| compound | symmetry | system | method | remark | result |
|---|---|---|---|---|---|
| (111)-oriented SrTiO3/CaTiO3 perovskite superlattice | - | m = 1 and n = 3 cation layers, stress σ = 0, P21 | r2SCAN+rVV10 | not checked against measurements | mean bond distance around Sr 2.631 angstrom; shortest Sr–ligand distance 2.452 angstrom; effective coordination number (ECoN) of Sr 9.7; greatest distance of any Sr atom from its ideal site 0.10 angstrom; mean bond distance around Ca 2.498 angstrom; shortest Ca–ligand distance 2.335 angstrom |
| gaseous ZrCp2Cl2⁻ | - | doublet, anion of: dichlorobis(cyclopentadienyl)zirconium | ωB97X-D3(BJ) | - | zero-point energy 4.662 eV |
| H⁺ formation from PH⁺ by P loss in the gas phase | - | - | ωB97M-V//ωB97X-D3(BJ) | not checked against measurements | energy of dissociation at 0 K 6.59 eV |
| α-cristobalite SiO2(101) with 4.9 single silanols per nm² | - | O atom (in C4H10AlO4; bonded to H and O; accepting an H bond from O, donating an H bond to O) of the adsorbed product of the step O-AlMe(OiPr)* + O3 → O-Al(OiPr)(CH2-OOOH)* (earlier: AlMe2(OiPr) monomer binds at O-H and loses Me as CH4), coverage 0.61 per nm² | r2SCAN on r2SCAN+rVV10 geometries | the product may have lower forms | ground-state Bader charge of O -0.68 e |
| bare Cu(111) slab | - | benzotriazole adsorbed, supercell area of 0.88 nm² | r2SCAN+rVV10 | - | shortest adsorbate–surface N–Cu distance (N of the adsorbate, Cu of the surface) 2.09 angstrom; Bader charge of the adsorbate -0.05 e |
| ZnO | - | Li interstitial defect, charge +1, atom: O with 1 Li at 1.92 Å and 4 Zn at 2.01 to 2.05 Å, 1.9 Å from the defect | r2SCAN | - | ground-state Bader charge of O -1.32 e; Bader charge difference Δq of O (defective minus pristine crystal) -0.05 e |
| aqueous half-reaction [CeF6]²⁻ + e⁻ ⇌ [CeF6]³⁻ | - | - | r2SCAN-D4/SMD//B3LYP-D4 with 12 explicit outer waters | the method's mean absolute error on like measurements is 0.30 V; Ce's f orbital was held fixed, which can move it by several kJ/mol | standard reduction potential on the SHE scale -0.07 V |
| Si dangling bond (backed by one Ge, one O and one Si) near the interface of HfO2/SiO2 on Si0.5Ge0.5(001) strained to Si | - | 0.4 Å into the Si0.5Ge0.5 from interface 4, the lower (001) face of Si0.5Ge0.5 against SiO2, total charge 0, reaction: Si-H → bare Si + H in a nearby bond | RPBE + transition-state theory with a kT/h prefactor | one path at one site in one model; the bonds that change differ from those named; the same calculation in HSE06 missed its lab check | log₁₀ of the forward reaction rate (s⁻¹) including zero-point energy at 125 °C -18.2; log₁₀ of the forward reaction rate (s⁻¹) including zero-point energy at 400 °C -5.3; log10 k_−1 (k_−1 in s⁻¹, reverse step, ZPE-corrected) at 125 °C 3.2; log10 k_−1 (k_−1 in s⁻¹, reverse step, ZPE-corrected) at 400 °C 7.4 |
| isolated neutral Cu–Sr atom pair | - | lowest-lying state found, rV(r)/(Z_1Z_2) in atomic units | scalar-relativistic r2SCAN | not checked against measurements | screening function of the repulsive pair potential at 0.25 Å 0.176; screening function of the repulsive pair potential at 0.3 Å 0.137; screening function of the repulsive pair potential at 0.35 Å 0.106; screening function of the repulsive pair potential at 0.4 Å 0.0848; screening function of the repulsive pair potential at 0.45 Å 0.0683; screening function of the repulsive pair potential at 0.5 Å 0.0553 |
| (0001) face of ruthenium with 25% of its hcp hollows filled by oxygen in a 2×2 superstructure | - | C atom (in C9H9O3Ru; bonded to O and Ru, and to 3 Ru of the surface; one of 2 alike) of the adsorbed product of the step Ru(dmbd)(CO)3 → C9H9O3Ru* + H* (Ru(dmbd)(CO)3 dissociates at a C-H bond of one of the diene's methyls; dmbd = 2,3-dimethylbutadiene), adsorbed at an areal density of 0.99/nm² | PBEsol ΔSCF on r2SCAN+rVV10 geometries | its lab check passed, but had no case like this; the product may have lower forms | E_B(C 1s) (E_F = 0, calibrated to one experimental line) 285.69 eV |
| isolated neutral Sc–Cu atom pair | - | lowest-energy electronic state found | scalar-relativistic r2SCAN | - | E(HOMO) at a distance of 1.8 Å -3.41 eV; E(HOMO) at a distance of 2 Å -3.08 eV; E(HOMO) at a distance of 2.2 Å -3.17 eV |
| β-Si3N4(0001) terminated with 6.0 OH nm⁻² and 6.0 NH nm⁻² | - | ordered monolayer of the silanetriol C11H26O4Si (O-H* + R-Si(OH)3 → O-Si(OH)2R* + H2O, R = 11-hydroxyundecyl), 4 molecules per square nanometre, with 2 in the computational cell | r2SCAN+rVV10 on rev-vdW-DF2 geometries | not checked against measurements; the silanes aren't cross-linked | reaction energy per molecule relative to the uncoated surface and gas-phase molecules (negative = favorable) -1.27 eV |
| a shorted capacitor of polar (Pca21) Hf0.5Zr0.5O2 (001) between Ti-ended TiN(111) electrodes | - | 8 cation planes thick, ordered alloy, rock-salt TiN strained to fit the film, abrupt single-domain model, polarization counted from cubic fluorite, with 1 O removed for each outermost cation at its top interface, polarized away from the top interface | PBEsol on r2SCAN+rVV10 geometries | not checked against measurements; an energy is sensitive to spin; the film became distorted at an interface; the reference film became distorted at an interface; includes any change in the interface's reconstruction | uncorrected oxygen removal energy at the stoichiometric interface with respect to O2 at 0 K 5.35 eV per O removed |
| polar o-HfO2 with 6.25% of the cations replaced by Gd and 1.56% of the O sites left vacant as compensation | - | (001) film, +3% biaxial strain, one Hf30Gd2O63 SQS | r2SCAN+rVV10 | - | Gd effective coordination number 6.4; mean bond length around Gd 2.318 angstrom; Hf effective coordination number 6.3; mean bond length around Hf 2.138 angstrom; O effective coordination number 3.2; mean bond length around O 2.145 angstrom |
| Ca2TiO4 (Ruddlesden-Popper) | - | Pbca phase, (001) film at a biaxial misfit strain of -2%, ideal RP parent-cell axes with a ≤ b | PBEsol on r2SCAN+rVV10 geometries | this method missed its lab check | a-axis high-frequency permittivity ε_∞ 5.23; b-axis optical permittivity 5.23; high-frequency dielectric constant along c 4.89 |
| dissociative electron attachment to gas-phase GaHF yielding GaH⁻ + F | - | - | PBE0-D3(BJ)//ωB97X-D3(BJ) | not checked against measurements | 0 K thermochemical threshold energy 3.80 eV |
| Al2Pt | Fm-3m, No. 225 | cubic fluorite phase, [111] tensile loading, zero lateral and shear stresses | PBEsol | past the first instability in r2SCAN | true axial stress σ_t under 32.5% tensile strain 17.3 GPa; true axial stress σ_t under 35% tensile strain 17.0 GPa; true axial stress σ_t under 37.5% tensile strain 15.6 GPa |
| Ni4YB | P6/mmm, No. 191 | (0001) single crystal, transport along [11-20], fully diffuse surface scattering (p = 0) | r2SCAN + a Boltzmann size-effect model | not checked against measurements; its bulk resistivity comes from a calculation that missed its lab check | ρ(295 K) of a square wire, w = h = 5 nm 67.8 uOhm cm; ρ(295 K) of a square wire, w = h = 10 nm 48.6 uOhm cm; ρ(295 K) of a square wire, w = h = 20 nm 38.5 uOhm cm |
| amorphous-phase InGaZnO4 | - | O atom (bonded to 2 In, 1 Ga and 1 Zn; 3.76 Å from the defect) at interstitial H (charge -1; as a hydroxyl; nearest metals Ga at 2.6 Å, Zn at 2.6 Å, Zn at 2.7 Å, In at 3.0 Å and Ga at 3.2 Å) | HSE06 on r2SCAN geometries | such values missed their lab check; a learned potential made the glass; it may ionize in a larger cell; metals trap two of the electrons, and in HSE06 such forms are almost never as stable as charge +1; includes a lasting rearrangement of the glass | oxygen-17 quadrupolar coupling C_Q -2.94 MHz |
| amorphous-phase In2O3 | - | O atom (bonded to 4 In; 3.41 Å from the defect) at an O vacancy (charge +2; the missing O was bonded to 3 In; nearest metals In at 2.2 Å, In at 2.6 Å, In at 2.7 Å, In at 3.4 Å and In at 3.7 Å) | r2SCAN | such values missed their lab check; a learned potential made the glass; includes a lasting rearrangement of the glass | oxygen-17 quadrupolar coupling C_Q -1.88 MHz; η_Q 0.13 |
| Σ21[11-2](4-21) symmetrical tilt grain boundary in face-centered cubic gold | - | - | r2SCAN | not checked against measurements | Griffith work of fracture to the crystal's plain, relaxed surfaces 1.78 J m-2; work of separation of the perfect crystal along the grain boundary planes 2.15 J m-2 |
| ZrHfO4 | Pc, No. 7 | H–C defect pair (H_i–C_O), polar orthorhombic phase, Hf and Zr in alternate (001) planes, charge +1, at a 3-fold site of O, C1 symmetry, atom: the defect's C, with 1 H, 1 O, 1 Zr and 1 Hf as neighbours | r2SCAN | the structure may be metastable in r2SCAN | Einstein frequency along the stiffest axis (all other atoms fixed) 947 cm⁻¹; single-atom vibrational frequency along the axis of intermediate stiffness with all other atoms frozen 776 cm⁻¹; single-atom vibrational frequency in the softest direction with all other atoms frozen 563 cm⁻¹ |
| third intermediate in the aqueous cleavage of the Ge-O bond of Ge(OH)3-OGe(OH)3 (a cluster model of GeO2) by H2SO4 | - | 3 further explicit waters, etchant at 1 mol/L, its parts already together, associative path; at this point: adduct | ωB97M-V/SMD//B3LYP-D4 | - | Wiberg index of the scissile Ge–O bond to the leaving group 0.39; intrinsic atomic orbital (IAO) charge on the Ge center 1.73 e; charge of the departing O atom in the intrinsic atomic orbital basis -0.80 e |
| gaseous c-C4F7 | - | name: heptafluorocyclobutyl radical | ωB97M-V without VV10//ωB97X-D3(BJ) | - | μ 1.01 D |